r2SCAN predicts that TaNi2Si2 in I4/mmm (lattice fixed to that of HfNi2Si2) has an average distance from each atom to its closest neighbor of 2.371 Å and an average of the 16 shortest interatomic distances from the Ta site of 2.958 Å. r2SCAN gives Ra2SrCaBr8 in C2/m (+3% uniaxial strain along [010], other dimensions held) an average distance from each atom to its closest neighbor of 3.182 Å, a minimum first-shell distance around Sr of 3.139 Å and a first-shell Sr bond distance (max.) of 3.347 Å. HSE06 gives MgInBr2Cl in P4/mmm (+3% uniaxial deformation along [110], cell otherwise fixed) an average distance from each atom to its closest neighbor of 2.799 Å, a minimum first-shell distance around Cl of 2.444 Å and a first-shell Cl bond distance (max.) of 2.444 Å. r2SCAN predicts that CaFeOS in Cmc21 (lattice fixed to that of CaCoOS) has an average distance from each atom to its closest neighbor of 2.069 Å and a mean first-shell distance at the Fe site of 1.852 Å. r2SCAN predicts that AuGaSSe in I212121 (lattice fixed to that of AgGaSSe) has an average distance from each atom to its closest neighbor of 2.385 Å and an average of the 4 shortest interatomic distances from the Au site of 2.613 Å. PBEsol gives Cs3TaO2S2 in Imm2 (lattice fixed to that of Cs3VO2S2) an average distance from each atom to its closest neighbor of 2.411 Å and an average of the 2 shortest interatomic distances from the Ta site of 1.811 Å. HSE06 gives LuAuOS in Cmme (lattice fixed to that of LaAuOS) an average distance from each atom to its closest neighbor of 2.344 Å and an average of the 4 shortest interatomic distances from the Lu site of 2.285 Å. r2SCAN predicts that ScNbC2 in R-3m (lattice fixed to that of TiNbC2) has an average distance from each atom to its closest neighbor of 2.189 Å and an average of the 6 shortest interatomic distances from the Sc site of 2.236 Å.